DFT results

compound; symmetry; system; functional; result
MoSSe; -; two-dimensional structure, uniaxial strain εxx = +1.2%, x ∥ shortest lattice vector; Stillinger-Weber (force field); lowest optical phonon at the zone centre (negative if imaginary) 201.2 cm⁻¹
SnF2; P42/mnm; -; DFT-PBEsol; "lowest optical phonon at the zone centre (negative if imaginary) -140.2 cm⁻¹; mean electronic relative permittivity 3.746; long-wavelength refractive index (mean over directions) 1.935"
orthorhombic AgCo; Cmmm, orthorhombic; -; PET-OMat-S (machine-learned potential); lowest optical phonon at the zone centre (negative if imaginary) -58.85 cm⁻¹
cubic Cl6CsRbTi; F-43m, cubic; -; SevenNet-0 (machine-learned potential); lowest optical phonon at the zone centre (negative if imaginary) 27.44 cm⁻¹
Mg2ZnO3; P-3m1; -0.8% uniaxial strain along [0001]; DFT (r2SCAN); "lowest optical phonon at the zone centre (negative if imaginary) 145.9 cm⁻¹; mean electronic relative permittivity 3.451; long-wavelength refractive index (mean over directions) 1.858; birefringence (extraordinary less ordinary index) -0.023"
rhombohedral CSi3; R3m, rhombohedral; -2% [0001] uniaxial strain; Tersoff (force field); lowest optical phonon at the zone centre (negative if imaginary) 229.2 cm⁻¹
hexagonal LaO3Sc; P6_3/mmc, hexagonal; -; DFT-PBEsol; "lowest optical phonon at the zone centre (negative if imaginary) 77.90 cm⁻¹; mean electronic relative permittivity 4.489"
ThTi2O6; C2/m; +2% uniaxial strain along [001]; DFT-PBEsol; lowest optical phonon at the zone centre (negative if imaginary) 113.2 cm⁻¹
trigonal Al2AsGaSb2; P3m1, trigonal; -; DFT-PBEsol; lowest optical phonon at the zone centre (negative if imaginary) 42.15 cm⁻¹
tetragonal Ge2LaPd2; I4/mmm, tetragonal; -; DFT (r2SCAN); lowest optical phonon at the zone centre (negative if imaginary) 47.04 cm⁻¹
Ta2WCo9; R3m; -; MACE-MPA-0 (machine-learned potential); lowest optical phonon at the zone centre (negative if imaginary) 85.45 cm⁻¹
monoclinic Mo4S10W; Cm, monoclinic; -; GFN1-xTB (tight binding); lowest optical phonon at the zone centre (negative if imaginary) 72.30 cm⁻¹